First-principles data

Q: What does DD-r2SCAN give for the Sc_Hf-v_O associate in ZrHfO4 (Pc) (O site, 2 Hf + 1 Zr neighbours at a mean 2.11 Å, net moment 1 μB at charge +2 and 0 μB at charge +1) (remark: such values missed their lab check)?
A: The vertical PL energy, conduction band electron captured by the defect at q = +2 is 4.11 eV.

Task: estimate the HISS result for N on O's site in HfO2 (Pca21) (on the O site with 3 Hf neighbours at a mean 2.10 Å, net spin 1 μB at charge +4 and 0 μB at charge +3) (remark: it has rearranged away from the named sites; one charge is never the lowest (negative U); such values missed their lab check).
Answer: vertical PL energy, conduction band electron captured by the defect at q = +4 4.03 eV and vertical photoionization energy for hole emission from charge state +4 2.94 eV